DFT results

crystal, symmetry, case, functional, result
YRh₂NiB, P4/mmm, under uniaxial strain of -1% in the [100] direction, PET-MAD-S 1.6 (machine-learned potential), lowest optical phonon at the zone centre (negative if imaginary) 63.46 cm⁻¹
Ga₂Se₂Te, I4₁md, under uniaxial strain of -2% in the [001] direction, r2SCAN, lowest optical phonon at the zone centre (negative if imaginary) 45.65 cm⁻¹; mean lattice thermal conductivity at 300 K 3.236 W/(m K); lattice thermal conductivity across the c axis at 300 K 3.354 W/(m K); lattice thermal conductivity along the c axis at 300 K 2.999 W/(m K); mean lattice thermal conductivity at 300 K with a single isotope of each element 3.286 W/(m K)